Computed values

GaHg2AgSe4 in No. 121
functional: DFT (LDA)
cell volume per atom: 25.6 Å³/atom